Simulation summary

* zincblende GeSi, Ag(Si) defect: HSE06 zero-phonon energy for hole capture at a centre of charge -1 0.61 eV, relaxation energy for hole capture in charge state -1 0.13 eV, mean energy of the phonons coupled to hole capture by a centre of charge -1 31 meV, lower limit on the Huang–Rhys factor for hole capture by a center of charge -1 4.1, classical activation energy for non-radiative capture of a hole by the defect with charge -1 0.46 eV, Eem (radiative h⁺ capture, initial charge -1) 0.48 eV
* cubic indium oxide, W(In) defect, on the 24d site with 6 O neighbours at a mean 2.19 Å: HSE06 (remark: a lower state may be missing) zero-phonon energy for hole capture at a centre of charge +2 2.41 eV, relaxation energy for hole capture in charge state +2 0.96 eV, mean energy of the phonons coupled to hole capture by a centre of charge +2 74 meV, lower limit on the Huang–Rhys factor for hole capture by a center of charge +2 13.0, classical activation energy for non-radiative capture of a hole by the defect with charge +2 0.54 eV, Eem (radiative h⁺ capture, initial charge +2) 1.45 eV
* sellaite (magnesium fluoride), P(F) defect: DD-RSH-CAM ZPL position for electron capture by a center of charge +3 7.47 eV, relaxation energy for electron capture in charge state +3 2.08 eV, mean phonon energy ħω for electron capture at q = +3 60 meV, lower bound on the HR factor for electron capture at charge +3 34.5, classical energy barrier to non-radiative electron capture by the defect in charge state +3 3.50 eV, peak photon energy emitted if electron capture by the +3 charge state is radiative 5.39 eV
* monoclinic YAl3N4 [Cm, No. 8], Ru(Y) defect, an ordered alloy: HSE06 zero-phonon energy for hole capture at a centre of charge 0 2.14 eV, relaxation energy for hole capture in charge state 0 0.65 eV, mean energy of the phonons coupled to hole capture by a centre of charge 0 76 meV, lower limit on the Huang–Rhys factor for hole capture by a center of charge 0 8.5, classical activation energy for non-radiative capture of a hole by the defect with charge 0 0.84 eV, Eem (radiative h⁺ capture, initial charge 0) 1.48 eV
* tetragonal lead titanate, In(Ti) defect: DD-RSH-CAM (remark: this method missed its lab check on levels) ZPL position for electron capture by a center of charge 0 3.42 eV, relaxation energy for electron capture in charge state 0 0.89 eV, mean phonon energy ħω for electron capture at q = 0 46 meV, lower bound on the HR factor for electron capture at charge 0 19.2, classical energy barrier to non-radiative electron capture by the defect in charge state 0 1.80 eV, peak photon energy emitted if electron capture by the 0 charge state is radiative 2.53 eV
* orthorhombic HZO (HfZrO4) [Cmmm, No. 65], Al(i) defect: r²SCAN with HSE06 band edges + a polaron self-interaction correction (remark: a lower state may be missing) zero-phonon energy for hole capture at a centre of charge +2 4.45 eV, relaxation energy for hole capture in charge state +2 1.01 eV, mean energy of the phonons coupled to hole capture by a centre of charge +2 71 meV, lower limit on the Huang–Rhys factor for hole capture by a center of charge +2 14.2, classical activation energy for non-radiative capture of a hole by the defect with charge +2 2.90 eV, photoluminescence linewidth at 300 K for recombination of a valence-band hole with the defect in charge state +2 0.67 eV
* InAl7N8 [Cm], interstitial Ni, an ordered alloy: DD-RSH-CAM (remark: a lower state may be missing; this method missed its lab check on levels) zero-phonon energy for hole capture at a centre of charge +1 3.26 eV, relaxation energy for hole capture in charge state +1 1.69 eV, mean energy of the phonons coupled to hole capture by a centre of charge +1 51 meV, lower limit on the Huang–Rhys factor for hole capture by a center of charge +1 33.3, classical activation energy for non-radiative capture of a hole by the defect with charge +1 0.36 eV, Eem (radiative h⁺ capture, initial charge +1) 1.57 eV
* 3C-SiC [F-43m], Sc on Si's site: HSE06 (remark: not checked against measurements) ZPL position for electron capture by a center of charge 0 1.68 eV, relaxation energy for electron capture in charge state 0 0.50 eV, mean phonon energy ħω for electron capture at q = 0 77 meV, lower bound on the HR factor for electron capture at charge 0 6.5, classical energy barrier to non-radiative electron capture by the defect in charge state 0 0.68 eV, peak photon energy emitted if electron capture by the 0 charge state is radiative 1.17 eV